DFT results

amorphous indium-zinc oxide (1:3 In:Zn), 10 O atoms (those within 4 Å of the defect) at interstitial H (charge -1; as H on metal; nearest metals Zn at 1.6 Å, Zn at 1.8 Å, Zn at 1.8 Å, Zn at 2.5 Å and Zn at 3.3 Å) by r²SCAN (remark: not checked against measurements; a learned potential made the glass; usually not the lowest form at this charge; without the cell's charged background, about 0.2 eV higher per unit of positive charge) => mean initial-state O 1s binding-energy shift (relative to the same atoms without the defect) -0.20 eV
amorphous InGaZnO4 (cooled at 3 K/ps), 11 non-hydroxyl O atoms (those within 4 Å of the defect) at interstitial H (charge +1; as a hydroxyl; nearest metals Zn at 2.5 Å, Zn at 2.6 Å, In at 2.7 Å, Zn at 2.9 Å and Zn at 3.0 Å) by r²SCAN (remark: not checked against measurements; a learned potential made the glass; without the cell's charged background, about 0.2 eV higher per unit of positive charge) => mean initial-state O 1s binding-energy shift (relative to the same atoms without the defect) 0.05 eV
amorphous In-Ga-Zn oxide (In:Ga:Zn = 2:1:1), 12 O atoms (those within 4 Å of the defect) at an O vacancy holding one H (charge -1; as H on metal; the missing O was bonded to 3 In and 1 Ga; nearest metals In at 1.8 Å, In at 2.4 Å, Ga at 2.6 Å, In at 3.5 Å and In at 3.6 Å) by r²SCAN (remark: not checked against measurements; a learned potential made the glass; it may ionize in a larger cell; metals trap two of the electrons, and in HSE06 such forms are almost never as stable as charge +1; includes a lasting rearrangement of the glass; without the cell's charged background, about 0.2 eV higher per unit of positive charge) => mean initial-state O 1s binding-energy shift (relative to the same atoms without the defect) -0.24 eV
In-Ga-Zn oxide (amorphous, 4:2:3 metal atomic ratio), 96 O atoms, quenched sample no. 6, free of defects by r²SCAN (remark: not checked against measurements; a learned potential made the glass) => mean initial-state O 1s binding-energy shift (of the 11 bonded to 2 In and 1 Ga, relative to the mean of all) -0.09 eV, mean initial-state O 1s binding-energy shift (of the 11 bonded to 2 In, 1 Ga and 1 Zn, relative to the mean of all) 0.13 eV, mean initial-state O 1s binding-energy shift (of the 7 bonded to 2 In and 1 Zn, relative to the mean of all) -0.29 eV, mean initial-state O 1s binding-energy shift (of the 9 bonded to 2 In and 2 Zn, relative to the mean of all) 0.15 eV, mean initial-state O 1s binding-energy shift (of the 6 bonded to 3 In, relative to the mean of all) -0.11 eV, mean initial-state O 1s binding-energy shift (of the 7 bonded to 3 In and 1 Zn, relative to the mean of all) 0.25 eV